Within non-spin-polarized r2SCAN+rVV10//rev-vdW-DF2 in VASP, the reaction Al(CH3)* + H* → Al* + CH4* on IrAl(110) (remark: the same calculation in rev-vdW-DF2 missed its lab check; these minima needn't be the lowest) is found to have a forward energy barrier measured from the nearest reactant-side minimum along the reaction path of 1.975 eV and an ETS − E(local minimum just after the TS) of 0.864 eV.
the breakup of surface-bound CH3N(CH3)CH2CN(CH3)CH3 into adsorbed CH3N(CH3)CCH2 and N(CH3)2 fragments on the (110) face of NiAl was studied in non-spin-polarized r2SCAN+rVV10//rev-vdW-DF2 (remark: the same calculation in rev-vdW-DF2 missed its lab check; these minima needn't be the lowest), where its forward energy barrier measured from the nearest reactant-side minimum along the reaction path equals 0.752 eV and its ETS − E(local minimum just after the TS) equals 0.586 eV.
Within non-spin-polarized r2SCAN+rVV10//rev-vdW-DF2 in VASP, the reaction cyclo[CH(SiCl2)CHCHCHCH]* → cyclo[CH(SiCl)CHCHCHCH]* + Cl* on NiSi2(111) (remark: the same calculation in rev-vdW-DF2 missed its lab check; these minima needn't be the lowest) is found to have a forward energy barrier measured from the nearest reactant-side minimum along the reaction path of 0.986 eV and an ETS − E(local minimum just after the TS) of 0.638 eV.
Within non-spin-polarized r2SCAN+rVV10//rev-vdW-DF2 in VASP, CH2CHC(ads) → CHCHC(ads) + H(ads) on Al3Ti(110) (remark: the same calculation in rev-vdW-DF2 missed its lab check; these minima needn't be the lowest) is found to have a forward energy barrier measured from the nearest reactant-side minimum along the reaction path of 0.896 eV and an ETS − E(local minimum just after the TS) of 1.138 eV.
the reaction CH3CNCH3* → CH3NCCH2* + H* on MnP-type RhSi(011) was studied in non-spin-polarized r2SCAN+rVV10//rev-vdW-DF2 in VASP (remark: the same calculation in rev-vdW-DF2 missed its lab check; these minima needn't be the lowest), where its forward energy barrier measured from the nearest reactant-side minimum along the reaction path equals 1.280 eV and its ETS − E(local minimum just after the TS) equals 0.945 eV.
the F-transfer step from adsorbed BH2F to the W(110) surface, BH2F* → BH2* + F* was studied in non-spin-polarized r2SCAN+rVV10//rev-vdW-DF2 in VASP (remark: the same calculation in rev-vdW-DF2 missed its lab check; these minima needn't be the lowest), where its forward energy barrier measured from the nearest reactant-side minimum along the reaction path equals 0.477 eV and its ETS − E(local minimum just after the TS) equals 0.573 eV.
B–Cl bond scission of BCl* to B* + Cl* over Ru(0001) was studied in non-spin-polarized r2SCAN+rVV10//rev-vdW-DF2 in VASP (remark: the same calculation in rev-vdW-DF2 missed its lab check; these minima needn't be the lowest), where its forward energy barrier measured from the nearest reactant-side minimum along the reaction path equals 0.542 eV and its ETS − E(local minimum just after the TS) equals 0.763 eV.
Within non-spin-polarized r2SCAN+rVV10//rev-vdW-DF2, CH2CNH(ads) → CH2CN(ads) + H(ads) on TaSi2(10-12) (remark: the same calculation in rev-vdW-DF2 missed its lab check; these minima needn't be the lowest) is found to have a forward energy barrier measured from the nearest reactant-side minimum along the reaction path of 1.333 eV and an ETS − E(local minimum just after the TS) of 0.702 eV.
Within non-spin-polarized r2SCAN+rVV10//rev-vdW-DF2 in VASP, the surface reaction acac(ads) → CH3C(O)CC(CH3)O(ads) + H(ads) on Ir(111) (acac: acetylacetonate) (remark: the same calculation in rev-vdW-DF2 missed its lab check; these minima needn't be the lowest) is found to have a forward energy barrier measured from the nearest reactant-side minimum along the reaction path of 0.131 eV and an ETS − E(local minimum just after the TS) of 0.455 eV.
the reaction H2* + Cl* → HCl* + H* on β-Mo2N(001) was studied in non-spin-polarized r2SCAN+rVV10//rev-vdW-DF2 (remark: the same calculation in rev-vdW-DF2 missed its lab check; these minima needn't be the lowest), where its forward energy barrier measured from the nearest reactant-side minimum along the reaction path equals 1.886 eV and its ETS − E(local minimum just after the TS) equals 0.030 eV.
the reaction CH3N* → CH2N* + H* on tetragonal WSi2(112) was studied in non-spin-polarized r2SCAN+rVV10//rev-vdW-DF2 in VASP (remark: the same calculation in rev-vdW-DF2 missed its lab check; these minima needn't be the lowest), where its forward energy barrier measured from the nearest reactant-side minimum along the reaction path equals 1.326 eV and its ETS − E(local minimum just after the TS) equals 0.653 eV.
Within non-spin-polarized r2SCAN+rVV10//rev-vdW-DF2 in VASP, the reaction CHNH2* → NH2* + CH* on Mo3Si(110) (remark: the same calculation in rev-vdW-DF2 missed its lab check; these minima needn't be the lowest) is found to have a forward energy barrier measured from the nearest reactant-side minimum along the reaction path of 0.199 eV and an ETS − E(local minimum just after the TS) of 1.650 eV.
the breakup of surface-bound Al(CH2CHCH2)(CH3) into adsorbed Al(CH2CHCH2) and CH3 fragments on the (110) face of RhAl was studied in non-spin-polarized r2SCAN+rVV10//rev-vdW-DF2 (remark: the same calculation in rev-vdW-DF2 missed its lab check; these minima needn't be the lowest), where its forward energy barrier measured from the nearest reactant-side minimum along the reaction path equals 0.998 eV and its ETS − E(local minimum just after the TS) equals 0.575 eV.
the reaction CHOH* → CH* + OH* on Rh(211) was studied in non-spin-polarized r2SCAN+rVV10//rev-vdW-DF2 in VASP (remark: the same calculation in rev-vdW-DF2 missed its lab check; these minima needn't be the lowest), where its forward energy barrier measured from the nearest reactant-side minimum along the reaction path equals 0.270 eV and its ETS − E(local minimum just after the TS) equals 1.667 eV.
the reaction Al(C2H5)* + H* → Al* + C2H6* on γ-TiAl(110) was studied in non-spin-polarized r2SCAN+rVV10//rev-vdW-DF2 in VASP (remark: the same calculation in rev-vdW-DF2 missed its lab check; these minima needn't be the lowest), where its forward energy barrier measured from the nearest reactant-side minimum along the reaction path equals 1.632 eV and its ETS − E(local minimum just after the TS) equals 1.142 eV.
Within non-spin-polarized r2SCAN+rVV10//rev-vdW-DF2 in VASP, the reaction SiBr2* → SiBr* + Br* on TiSi(210) (remark: the same calculation in rev-vdW-DF2 missed its lab check; these minima needn't be the lowest) is found to have a forward energy barrier measured from the nearest reactant-side minimum along the reaction path of 0.179 eV and an ETS − E(local minimum just after the TS) of 0.195 eV.
the reaction COH* → OH* + C* on NiSi(111) was studied in non-spin-polarized r2SCAN+rVV10//rev-vdW-DF2 (remark: the same calculation in rev-vdW-DF2 missed its lab check; these minima needn't be the lowest), where its forward energy barrier measured from the nearest reactant-side minimum along the reaction path equals 0.169 eV and its ETS − E(local minimum just after the TS) equals 1.319 eV.
Within non-spin-polarized r2SCAN+rVV10//rev-vdW-DF2, SiF3I(ads) → SiF3(ads) + I(ads) on CoSi(100) (remark: the same calculation in rev-vdW-DF2 missed its lab check; these minima needn't be the lowest) is found to have a forward energy barrier measured from the nearest reactant-side minimum along the reaction path of 0.225 eV and an ETS − E(local minimum just after the TS) of 0.915 eV.
Within non-spin-polarized r2SCAN+rVV10//rev-vdW-DF2 in VASP, the reaction CH* → C* + H* on C54-TiSi2(131) (remark: the same calculation in rev-vdW-DF2 missed its lab check; these minima needn't be the lowest) is found to have a forward energy barrier measured from the nearest reactant-side minimum along the reaction path of 1.534 eV and an ETS − E(local minimum just after the TS) of 0.541 eV.
Within non-spin-polarized r2SCAN+rVV10//rev-vdW-DF2, the N-transfer step from adsorbed HCN to the Mo(110) surface, HCN* → CH* + N* (remark: the same calculation in rev-vdW-DF2 missed its lab check; these minima needn't be the lowest) is found to have a forward energy barrier measured from the nearest reactant-side minimum along the reaction path of 0.623 eV and an ETS − E(local minimum just after the TS) of 1.730 eV.
Within non-spin-polarized r2SCAN+rVV10//rev-vdW-DF2, the reaction CNH2* → CNH* + H* on hexagonal MoSi2(10-11) (remark: the same calculation in rev-vdW-DF2 missed its lab check; these minima needn't be the lowest) is found to have a forward energy barrier measured from the nearest reactant-side minimum along the reaction path of 1.086 eV and an ETS − E(local minimum just after the TS) of 0.119 eV.
Within non-spin-polarized r2SCAN+rVV10//rev-vdW-DF2, the reaction BBB* → B2* + B* on CsCl-type RuSi(110) (remark: the same calculation in rev-vdW-DF2 missed its lab check; these minima needn't be the lowest) is found to have a forward energy barrier measured from the nearest reactant-side minimum along the reaction path of 0.241 eV and an ETS − E(local minimum just after the TS) of 0.347 eV.